formula	symmetry	system	theory	surface energy [J/m²]
barium thulium sulfide BaTm$_2$S$_4$	Pnma	(100) facet, Ba termination above S	r2SCAN+rVV10	0.86
Sc3MoO6	R-3	(11-23) surface, ending in half a plane of O over half a plane of Mo, half a plane of O and O	r2SCAN+U	1.46
lanthanum nickel germanide La$_3$Ni$_2$Ge$_4$	C2/m	(010) facet, La$_3$Ni$_2$Ge$_4$ termination above La$_3$Ni$_2$Ge$_4$	r2SCAN meta-GGA	1.29
Fe-Zn compound Fe$_7$Zn	I4/mmm	(101) facet, half a plane of Zn termination above Fe	r2SCAN meta-GGA	2.42
LaP5	P21/m	(001) surface, ending in La over 2 P	r2SCAN meta-GGA	0.58
Ti-Mn-Fe compound Ti$_2$MnFe	Fm-3m	(110) facet, Ti$_2$MnFe termination above Ti$_2$MnFe	r2SCAN meta-GGA	1.94
Ca$_3$PI$_3$ (100)	I4$_1$32	Ca termination above CaPI$_3$	r2SCAN+rVV10	0.40
nickel vanadium oxide NiVO$_3$	P-1	(001) facet, Ni termination above 3 O	r2SCAN+U	1.16
Mg2GeS4	Pnma	(100) surface, ending in Mg over 2 S	r2SCAN meta-GGA	0.47
gallium aluminum antimonide Ga$_2$AlSb$_3$	I-4m2	(116) facet, Ga$_2$AlSb$_3$ termination above Ga$_2$AlSb$_3$	r2SCAN+rVV10	0.72
potassium platinum telluride K$_2$PtTe$_2$	Immm	(010) facet, Te termination above K$_2$Pt	r2SCAN+rVV10	0.46
Ti-Au-Ga compound Ti$_6$AuGa	Pm-3	(110) facet, half a plane of Ti termination above 2 Ti and AuGa	r2SCAN meta-GGA	2.17